{"compound": "tetragonal Ta5As4", "space_group": "I4/m", "method": "DFT-r2SCAN", "reflectance (450 nm) [%]": 45, "reflectance (550 nm) [%]": 48, "reflectance (633 nm) [%]": 50, "reflectance (650 nm) [%]": 51}
{"compound": "LaScIr4", "space_group": "F-43m", "method": "DFT-r2SCAN", "reflectance (450 nm) [%]": 71, "reflectance (550 nm) [%]": 65, "reflectance (633 nm) [%]": 72, "reflectance (650 nm) [%]": 72}
{"compound": "hexagonal BaPdBi", "space_group": "P-6m2", "method": "r2SCAN+rVV10", "reflectance (450 nm) [%]": 25, "reflectance (550 nm) [%]": 50, "reflectance (633 nm) [%]": 49, "reflectance (650 nm) [%]": 47}
{"compound": "tetragonal Fe4Ir2GaSi", "space_group": "P-4m2", "method": "DFT-r2SCAN", "reflectance (450 nm) [%]": 45, "reflectance (550 nm) [%]": 60, "reflectance (633 nm) [%]": 62, "reflectance (650 nm) [%]": 61}
{"compound": "orthorhombic Y2IrAgGa4", "space_group": "Amm2", "method": "DFT-r2SCAN", "reflectance (450 nm) [%]": 45, "reflectance (550 nm) [%]": 51, "reflectance (633 nm) [%]": 51, "reflectance (650 nm) [%]": 51}
{"compound": "tetragonal Ca2MgPd3Sb4", "space_group": "P-4m2", "method": "DFT-r2SCAN", "reflectance (450 nm) [%]": 39, "reflectance (550 nm) [%]": 35, "reflectance (633 nm) [%]": 36, "reflectance (650 nm) [%]": 38}
{"compound": "orthorhombic Sc2NiRhIn4", "space_group": "Amm2", "method": "DFT-r2SCAN", "reflectance (450 nm) [%]": 50, "reflectance (550 nm) [%]": 49, "reflectance (633 nm) [%]": 51, "reflectance (650 nm) [%]": 52}
{"compound": "tetragonal Y3Co2Pt", "space_group": "P4/mmm", "method": "DFT-r2SCAN", "reflectance (450 nm) [%]": 46, "reflectance (550 nm) [%]": 49, "reflectance (633 nm) [%]": 52, "reflectance (650 nm) [%]": 52}
{"compound": "NiPdPt4", "space_group": "P4/mmm", "method": "DFT-r2SCAN", "reflectance (450 nm) [%]": 67, "reflectance (550 nm) [%]": 71, "reflectance (633 nm) [%]": 75, "reflectance (650 nm) [%]": 75}
{"compound": "tetragonal CaBi(AsO4)2", "space_group": "I-4", "method": "DFT-r2SCAN", "reflectance (450 nm) [%]": 10, "reflectance (550 nm) [%]": 10, "reflectance (633 nm) [%]": 10, "reflectance (650 nm) [%]": 9}
{"compound": "monoclinic Ir3PdSi4", "space_group": "Pm", "method": "DFT-r2SCAN", "reflectance (450 nm) [%]": 43, "reflectance (550 nm) [%]": 42, "reflectance (633 nm) [%]": 42, "reflectance (650 nm) [%]": 41}
{"compound": "orthorhombic VCuGaAl", "space_group": "Pmmm", "method": "DFT-r2SCAN", "reflectance (450 nm) [%]": 44, "reflectance (550 nm) [%]": 47, "reflectance (633 nm) [%]": 46, "reflectance (650 nm) [%]": 46}